Calculated properties

formula; space group; system; lab value; functional; remark; formation energy [eV/atom]
LiNi₃; Pm-3m, no. 221; -; -; LAK; doubtful: it includes the strain energy of another functional's geometry; 0.09
Cs2BiSbS4; R3m; 2 + 2 superlattice; -; PET-OMAD-S (machine-learned potential); -; -0.75
calcium selenate (CaSeO₄); I4₁/a, no. 88; -; CaSeO4 (phase not stated): formation enthalpy -1112.1 kJ/mol (powder, 298 K, solution calorimetry); DFT-r2SCAN; -; -1.84
VWB4; Pmma; 2 + 2 superlattice; -; DFT-HSE06; -; -0.41
GaLaSe₂; Pmn2₁, no. 31; -; -; vdW-DF-cx; doubtful: it includes the strain energy of another functional's geometry; -1.46
Zn2Cd2SeTe3; R3m; 2 + 2 superlattice; -; DFT-PBEsol; -; -0.43
SnInNb₆; Pm-3, no. 200; superlattice with a 1 + 1 repeat; -; SevenNet-l3i5 (machine-learned potential); -; -0.09
Mg₂GeSiN₄; I-4, no. 82; -; -; RPA@r2SCAN; -; -0.98